Calculated properties

zinc blende Al0.67Sc0.33N doped with 16.7% Lu on the cation sites, 0 GPa, Al24Sc16Lu8N48 quasirandom supercell, single configuration / HSE06 on r2SCAN+rVV10 geometries (remark: not checked against measurements) / total energy relative to the wurtzite structure 156.3 meV per formula unit